DFT results

[LAK on r2SCAN geometries] non-crystalline In–Ga–Zn oxide with [In]:[Ga]:[Zn] = 1:3:6, Ga atom (neighbours O at 1.82, 1.84, 1.85 and 1.89 Å; nearest metal Zn at 2.85 Å; 2.38 Å from the defect) at interstitial H (charge +1; as a hydroxyl; nearest metals Ga at 2.4 Å, Zn at 2.4 Å, Ga at 2.6 Å, In at 2.9 Å and Ga at 3.1 Å) (remark: such values missed their lab check; a learned potential made the glass): ⁷¹Ga quadrupolar coupling constant C_Q = 16.5 MHz, EFG tensor asymmetry = 0.61